formula, space group, functional, remark, energy of mixing from RuGa and NiGa in the Pm-3m structure [meV/atom]
Ga3Ni2Ru, "P-3m1, No. 164", DFT (PBE), doubtful: it includes the strain energy of another functional's geometry, 13.71